Within PBE+U, Na4CrNi3O8 (R-3m, No. 166) is found to have a lattice parameter a of 6.197 Å and a unit-cell edge length c of 14.93 Å.
CdZn5S6 (R3m, No. 160) (-1% uniaxial deformation along [0001]) was studied in DFT-PBEsol, where its lattice parameter a equals 3.844 Å, its unit-cell edge length c equals 56.27 Å, its density equals 4.370 g/cm³, its mean nearest-neighbour distance equals 2.325 Å, its d_min(Cd–first shell) equals 2.461 Å and its longest Cd–neighbour distance in the first coordination sphere equals 2.497 Å.